hybrid DFT (HSE06) run on Hf3InP (Cmcm), +2.4% uniaxial strain parallel to [010] finished: computed band gap = 0.00 eV
vdW-DF-cx run on Ru2AgCu5 (P3m1), -3% uniaxial strain parallel to [0001] finished: computed band gap = 0.00 eV
DFT (r2SCAN) run on ZrTi2SnS8 (C2/m), +1.5% shear strain between [010] and [001] finished: computed band gap = 0.00 eV
hybrid DFT (HSE06) run on Sr2ZnSb2 (Cmc2_1) finished: computed band gap = 0.94 eV
DFT (PBEsol) run on KAg3CdC6N6 (P312), +0.5% (0001) biaxial strain finished: computed band gap = 2.23 eV
SG4 run on Ni3Si4 (C2/m), -1.2% (010) biaxial strain finished: computed band gap = 0.00 eV
evGW0@r²SCAN run on W2Mo2Se3Te5 (Cm), at a pressure of 2 GPa finished: computed band gap = 1.06 eV
hybrid DFT (HSE06) run on CdHg3MgTe5 (R3m), at a pressure of 3 GPa finished: computed band gap = 0.72 eV